1. PtIr3Sr2Sb4 (space group P-4m2): r2SCAN small-sphere absorption in water over the 400–700 nm range 26 μm²/μm³, small-sphere absorption in water over the 700–1350 nm range 6.9 μm²/μm³